[revTPSS] Ni3LaB4O12 (#155): density of states within about 0.4 eV of the Fermi energy = 0.254 states/eV per atom, spin polarization ratio near the Fermi energy = 97.39 %, maximum atom-resolved spin moment = 0.914 μB